Calculated properties

With r2SCANh, we obtain for AgAsOTh (P4/nmm) a theoretical band gap of 0.62 eV. With HSE, we obtain for cadmium hafnate (R3c) a theoretical band gap of 4.05 eV. Calculations on a (001)-oriented Cu2GeRhSe4 surface (I-42m) with r²SCAN yield a surface energy of 0.38 J/m². With r²SCAN, we obtain for a (0001)-oriented Ba5O15W4 surface (P-3m1) (remark: on (0001), next to Ba and O) a barrier to splitting gaseous H2 in r2SCAN of 2.41 eV and a transition-state energy for splitting H2 in r2SCAN of 2.41 eV.